Calculated properties

1. Rh3AsP (I2_12_12_1), +0.8% biaxial strain parallel to (100): r2SCAN+rVV10+SOC mean density of states in a window of roughly ±0.2 eV centred on E_F 0.471 states/eV per atom, energy difference ΔE with respect to the unstrained lattice 1.895 meV per atom, ⟨σ_∥⟩ (tension positive) 2.639 GPa
2. Zr4P2Se3S (Pm), -1.5% uniaxial deformation along [100]: DFT-LDA (remark: doubtful) mean density of states in a window of roughly ±0.2 eV centred on E_F 0.366 states/eV per atom
3. La2CdO2 (I4/mmm), constrained to the La2ZnO2 lattice: DFT-LDA mean density of states in a window of roughly ±0.2 eV centred on E_F 0.592 states/eV per atom
4. BaPbNb2O6 (Fm-3m), at 7.5 GPa: HSE06 hybrid DFT mean density of states in a window of roughly ±0.2 eV centred on E_F 0.261 states/eV per atom